Calculated properties

Within r2SCAN+rVV10, rhombohedral Sc5SbTe4 in R-3m is found to have a bulk elastic modulus of 71 GPa. Within r2SCAN, cubic ReWTa2 in Fm-3m is found to have a bulk elastic modulus of 281 GPa. antiperovskite Ca3BiN in Pm-3m was studied in r2SCAN, where its bulk elastic modulus equals 59 GPa. monoclinic Ga7BN8 in Cm was studied in r2SCAN+rVV10, where its bulk elastic modulus equals 213 GPa. Within r2SCAN, BaMg6Hg2 in P4/mmm is found to have a bulk elastic modulus of 38 GPa. Within r2SCAN, NiFeV4O12 in C2 is found to have a bulk elastic modulus of 72 GPa. Within r2SCAN, hexagonal AlCu5 in P-62m is found to have a bulk elastic modulus of 155 GPa. orthorhombic ScGe in Pnma was studied in r2SCAN, where its bulk elastic modulus equals 98 GPa. Mg3Rh2Cu in Cmmm was studied in r2SCAN+rVV10, where its bulk elastic modulus equals 114 GPa. Within PBEsol, Hf2Si in I4/mcm is found to have a bulk elastic modulus of 149 GPa. monoclinic SnHg2S2Br2 in P2_1/c was studied in r2SCAN+rVV10, where its bulk elastic modulus equals 24 GPa. tetragonal GaIr2CaGe in P4/nmm was studied in r2SCAN, where its bulk elastic modulus equals 146 GPa.